According to DFT (r2SCAN), CuNiSbS3 [P212121] has an electric field gradient V_zz at Cu of 1.91 ×10²¹ V/m², an asymmetry parameter of the electric field gradient at Cu of 0.24, a magnitude of the Cu quadrupole coupling constant of 10.2 MHz, a highest ν_NQR(Cu) of 5.13 MHz, an electric field gradient V_zz at Ni of -8.90 ×10²¹ V/m² and an asymmetry parameter of the electric field gradient at Ni of 0.24. According to DFT (r2SCAN), AgSiBO4 [I-4] has an electric field gradient V_zz at Ag of 6.35 ×10²¹ V/m², an asymmetry parameter of the electric field gradient at Ag of 0.00, an electric field gradient V_zz at Si of 0.21 ×10²¹ V/m², an asymmetry parameter of the electric field gradient at Si of 0.00, an electric field gradient V_zz at B of -0.018 ×10²¹ V/m² and an asymmetry parameter of the electric field gradient at B of 0.00. According to DFT (r2SCAN), intermetallic LiPd2In [I4/mmm, tetragonal] has an electric field gradient V_zz at Li of -0.08 ×10²¹ V/m², an asymmetry parameter of the electric field gradient at Li of 0.00, a magnitude of the Li quadrupole coupling constant of 0.075 MHz, a highest ν_NQR(Li) of 0.037 MHz, an electric field gradient V_zz at Pd of 5.62 ×10²¹ V/m² and an asymmetry parameter of the electric field gradient at Pd of 0.00. According to DFT (r2SCAN), intermetallic Mg2PdPt6 [P42/mnm, tetragonal] has an electric field gradient V_zz at Mg of 0.41 ×10²¹ V/m², an asymmetry parameter of the electric field gradient at Mg of 0.19, a magnitude of the Mg quadrupole coupling constant of 1.95 MHz, a highest ν_NQR(Mg) of 0.581 MHz, an electric field gradient V_zz at Pd of -5.39 ×10²¹ V/m² and an asymmetry parameter of the electric field gradient at Pd of 0.89. According to r2SCAN+rVV10, intermetallic MgBi3 [Imm2, orthorhombic] has an electric field gradient V_zz at Mg of 0.82 ×10²¹ V/m², an asymmetry parameter of the electric field gradient at Mg of 0.00, a magnitude of the Mg quadrupole coupling constant of 3.95 MHz and a highest ν_NQR(Mg) of 1.18 MHz. According to r2SCAN+rVV10, Rb2TcCl5F [I4mm] has an electric field gradient V_zz at Rb of 1.43 ×10²¹ V/m², an asymmetry parameter of the electric field gradient at Rb of 0.03, a magnitude of the Rb quadrupole coupling constant of 4.62 MHz, a highest ν_NQR(Rb) of 2.31 MHz, an electric field gradient V_zz at Tc of -4.60 ×10²¹ V/m² and an asymmetry parameter of the electric field gradient at Tc of 0.00. According to DFT (r2SCAN), intermetallic BaAg3Sn [I4mm, tetragonal] has an electric field gradient V_zz at Ba of -4.40 ×10²¹ V/m², an asymmetry parameter of the electric field gradient at Ba of 0.00, a magnitude of the Ba quadrupole coupling constant of 25.1 MHz, a highest ν_NQR(Ba) of 12.6 MHz, an electric field gradient V_zz at Sn of 6.12 ×10²¹ V/m² and an asymmetry parameter of the electric field gradient at Sn of 0.00. According to r2SCAN+rVV10, rubidium potassium thorium telluride (Rb3KTh2Te6) [C2/m, monoclinic] has an electric field gradient V_zz at K of 1.41 ×10²¹ V/m², an asymmetry parameter of the electric field gradient at K of 0.53, a magnitude of the K quadrupole coupling constant of 2.05 MHz, a highest ν_NQR(K) of 1.07 MHz, an electric field gradient V_zz at Th of -10.4 ×10²¹ V/m² and an asymmetry parameter of the electric field gradient at Th of 0.86. According to r2SCAN+rVV10, cesium rubidium bismuth chloride (Cs2RbBiCl6) [P21/c, monoclinic] has an electric field gradient V_zz at Cs of -3.01 ×10²¹ V/m², an asymmetry parameter of the electric field gradient at Cs of 0.42, a magnitude of the Cs quadrupole coupling constant of 0.250 MHz, a highest ν_NQR(Cs) of 0.053 MHz, an electric field gradient V_zz at Rb of 1.43 ×10²¹ V/m² and an asymmetry parameter of the electric field gradient at Rb of 0.47. At the r2SCAN+rVV10 level, terbium rhodium iodide (Tb7RhI12) [R-3, rhombohedral] shows an electric field gradient V_zz at Rh of -2.06 ×10²¹ V/m² and an asymmetry parameter of the electric field gradient at Rh of 0.00. At the DFT (r2SCAN) level, sodium magnesium hafnium sulfide (Na2MgHfS4) [P2/m, monoclinic] shows an electric field gradient V_zz at Mg of 0.62 ×10²¹ V/m², an asymmetry parameter of the electric field gradient at Mg of 0.11, a magnitude of the Mg quadrupole coupling constant of 3.00 MHz, a highest ν_NQR(Mg) of 0.899 MHz, an electric field gradient V_zz at Hf of -13.7 ×10²¹ V/m² and an asymmetry parameter of the electric field gradient at Hf of 0.13. According to DFT (r2SCAN), Hf2PdCu3Al2 [P3m1] has an electric field gradient V_zz at Pd of -2.89 ×10²¹ V/m², an asymmetry parameter of the electric field gradient at Pd of 0.00, a magnitude of the Pd quadrupole coupling constant of 46.1 MHz and a highest ν_NQR(Pd) of 13.8 MHz.